Calculated properties

Zn5AuCu2 [No. 69] by r2SCAN → abs. cross section per particle volume (small sphere in water, 400–700 nm) 15 μm²/μm³, abs. cross section per particle volume (small sphere in water, 700–1350 nm) 2.6 μm²/μm³
Ti3CSe3 [No. 11] by r2SCAN → abs. cross section per particle volume (small sphere in water, 400–700 nm) 13 μm²/μm³, abs. cross section per particle volume (small sphere in water, 700–1350 nm) 5.9 μm²/μm³
Sc8CP3Se3 [R-3m] by r2SCAN → abs. cross section per particle volume (small sphere in water, 400–700 nm) 11 μm²/μm³, abs. cross section per particle volume (small sphere in water, 700–1350 nm) 14 μm²/μm³
IrBaSi2 [No. 166] by r2SCAN → abs. cross section per particle volume (small sphere in water, 400–700 nm) 24 μm²/μm³, abs. cross section per particle volume (small sphere in water, 700–1350 nm) 9.3 μm²/μm³
Y3P2S [No. 164] by r2SCAN → abs. cross section per particle volume (small sphere in water, 400–700 nm) 7.5 μm²/μm³, abs. cross section per particle volume (small sphere in water, 700–1350 nm) 22 μm²/μm³
In3Hg2AuLi3 [No. 189] by r2SCAN → abs. cross section per particle volume (small sphere in water, 400–700 nm) 12 μm²/μm³, abs. cross section per particle volume (small sphere in water, 700–1350 nm) 4.2 μm²/μm³
Fe4NiPt4 [I4/mmm] by r2SCAN → abs. cross section per particle volume (small sphere in water, 400–700 nm) 12 μm²/μm³, abs. cross section per particle volume (small sphere in water, 700–1350 nm) 4.4 μm²/μm³
Nb5Ge3B [P63/mcm] by r2SCAN → abs. cross section per particle volume (small sphere in water, 400–700 nm) 14 μm²/μm³, abs. cross section per particle volume (small sphere in water, 700–1350 nm) 4.8 μm²/μm³
Au4AgPt [No. 36] by r2SCAN → abs. cross section per particle volume (small sphere in water, 400–700 nm) 23 μm²/μm³, abs. cross section per particle volume (small sphere in water, 700–1350 nm) 4.3 μm²/μm³
Sn2Au2CaBa [No. 164] by r2SCAN → abs. cross section per particle volume (small sphere in water, 400–700 nm) 17 μm²/μm³, abs. cross section per particle volume (small sphere in water, 700–1350 nm) 6.8 μm²/μm³
Mg2RhAl4Ge2 [I4/mmm] by r2SCAN → abs. cross section per particle volume (small sphere in water, 400–700 nm) 6.3 μm²/μm³, abs. cross section per particle volume (small sphere in water, 700–1350 nm) 3.6 μm²/μm³
Ir3RhZr2Si4 [No. 115] by r2SCAN → abs. cross section per particle volume (small sphere in water, 400–700 nm) 13 μm²/μm³, abs. cross section per particle volume (small sphere in water, 700–1350 nm) 5.9 μm²/μm³
InMg2Y [No. 216] by r2SCAN → abs. cross section per particle volume (small sphere in water, 400–700 nm) 11 μm²/μm³, abs. cross section per particle volume (small sphere in water, 700–1350 nm) 6.4 μm²/μm³
Sn2RuLa [No. 11] by r2SCAN → abs. cross section per particle volume (small sphere in water, 400–700 nm) 14 μm²/μm³, abs. cross section per particle volume (small sphere in water, 700–1350 nm) 6.0 μm²/μm³
Ir2CoGe4 [No. 12] by r2SCAN → abs. cross section per particle volume (small sphere in water, 400–700 nm) 11 μm²/μm³, abs. cross section per particle volume (small sphere in water, 700–1350 nm) 5.7 μm²/μm³
Hg2GePo4 [I-4] by r2SCAN+rVV10 → abs. cross section per particle volume (small sphere in water, 400–700 nm) 13 μm²/μm³, abs. cross section per particle volume (small sphere in water, 700–1350 nm) 3.2 μm²/μm³